* Ti4Au4AlIn3 (Imm2): HSE06 hybrid DFT (remark: doubtful: the average over energy may be far from the value at the Fermi level itself, and can even change the other way) density of states within about 0.4 eV of the Fermi level 0.523 states/eV per atom
* MoTa2Si2C5 (P3m1): r2SCAN meta-GGA density of states within about 0.4 eV of the Fermi level 0.407 states/eV per atom
* Ir3Sc5 (P6_3/mcm), neutral Ir vacancy (VIr), 32-atom cell: HSE06 hybrid DFT density of states within about 0.4 eV of the Fermi level 0.638 states/eV per atom
* Mg3TiZn8 (P3m1), Cd substituting for Mg (next to 4 Mg and 12 Zn), 1 in 9: r2SCAN meta-GGA density of states within about 0.4 eV of the Fermi level 0.467 states/eV per atom
* Rh3Si (I4/mcm): HISS density of states within about 0.4 eV of the Fermi level 0.527 states/eV per atom
* Ni10Mg2As3P (C2): r2SCAN meta-GGA density of states within about 0.4 eV of the Fermi level 0.588 states/eV per atom, energy of mixing from MgNi5P2 and MgNi5As2 in the Immm structure 3.033 meV/atom
* L12 TiPt3 (Pm-3m), La substituting for Ti, 1 in 8: r2SCAN+SOC density of states within about 0.4 eV of the Fermi level 0.435 states/eV per atom
* Bi2Au9La (C2/m): HSE06 hybrid DFT density of states within about 0.4 eV of the Fermi level 0.364 states/eV per atom
* Sn4Ru4Sr3 (I-43m), Pb-for-Sn substitution (PbSn), 25% Pb: r2SCAN meta-GGA density of states within about 0.4 eV of the Fermi level 0.667 states/eV per atom
* PtSc3C (Imma): r2SCAN meta-GGA density of states within about 0.4 eV of the Fermi level 0.788 states/eV per atom
* In2V3TiC2 (P3m1), neutral vanadium vacancy (Vac(V)) (site 1 of 3), 32-atom cell: BEEF-vdW density of states within about 0.4 eV of the Fermi level 0.616 states/eV per atom
* PtTi3O (I4/mcm): r2SCAN-L density of states within about 0.4 eV of the Fermi level 0.957 states/eV per atom
* ZnAu4PdMg2 (P4/mmm), In-for-Au substitution (InAu), 1 in 16: DFT (PBEsol) (remark: doubtful) density of states within about 0.4 eV of the Fermi level 0.290 states/eV per atom
* SnLa2CaN (P2/m), As-for-Sn substitution (AsSn), 1 in 6: DFT (PBEsol) density of states within about 0.4 eV of the Fermi level 0.520 states/eV per atom
* Cu3Ag5Co4 (P3m1), Fe-for-Co substitution (FeCo) (next to 9 Co and 3 Cu), 25% Fe: HSE12 density of states within about 0.4 eV of the Fermi level 0.294 states/eV per atom, spin polarisation near the Fermi level -26.18 %, net spin moment of the cell 9.622 μB, largest spin moment on one atom 3.471 μB
* AuMgP (P3m1), neutral Mg-on-Au antisite (MgAu) (3-fold site), 24-atom cell: MN15-L density of states within about 0.4 eV of the Fermi level 0.176 states/eV per atom